orthorhombic MgGeN₂(010)/monoclinic Lu₂WO₆(100) interface by r²SCAN+rVV10 with HSE06 band edges → valence offset (film less substrate) 2.12 eV, conduction offset (film less substrate) 1.55 eV